First-principles data

Crystal, Symmetry, Case, Method, Remark, Result, expt.
Ag-Li-Sn compound Ag3Li3Sn2, #25, -, PBE+SOC, doubtful: it includes the strain energy of another functional's geometry, formation energy -0.25 eV per atom, -
NiCo5Pd2, P3m1, -, MACE-MPA-0 (machine-learned potential), -, volume 12.2 Å³ per atom, -
TiTa, Cmmm, -, DFT-LDA, -, density of states within about 0.2 eV of the Fermi level 1.716 states/eV per atom; mean Fermi velocity 3.708 10⁵ m/s, -
thallium arsenic selenide (Tl3AsSe3), #160, (10-10) in-plane biaxial strain of +2%, GW (G0W0@PBE), -, computed smallest direct gap 1.515 eV, unstrained Tl3AsSe3 (R3m): band gap = 1.3 eV
Ba2Ni5Ge4, C2/m, -0.8% biaxial strain in the (010) plane, GGA-PBEsol, -, "density of states within about 0.4 eV of the Fermi level 0.588 states/eV per atom; energy relative to the unstrained cell 1.179 meV/atom; mean in-plane stress, positive in tension -1.296 GPa", -
GaAl2P3 (gallium aluminum phosphide), #36, Cmc21 atomic arrangement with 33% mixed pairs, GGA-PBE, -, formation energy -0.56 eV per atom, -
Hf2TiC3 (hafnium titanium carbide), #71, same cell size and shape as Hf2ZrC3, GGA-PBEsol, -, "density of states within about 0.2 eV of the Fermi level 0.152 states/eV per atom; Drude plasma energy (mean over directions) 3.440 eV; resistivity times mean free path, ρλ (mean over directions) 26.64 10⁻¹⁶ Ω m²", -
SnGeSi4, #44, (001) in-plane biaxial strain of +1.5%, GFN1-xTB (tight binding), -, volume 24.2 Å³ per atom, -
Na6SnWO8 (sodium tin tungsten oxide), #3, -, GGA-PBE, -, computed smallest direct gap 2.657 eV, -
rock-salt magnesium sulfide, #225, (001) in-plane biaxial strain of +1.5%, HSE06@PBE, -, computed smallest direct gap 4.530 eV, -
Ag2ClBr, Fd-3m, -, DFT-LDA, doubtful: it includes the strain energy of another functional's geometry, formation energy -0.42 eV per atom, -
InAl2AsP2, #8, -, PET-OMAD-S (machine-learned potential), -, elastic Debye temperature 359.4 K, -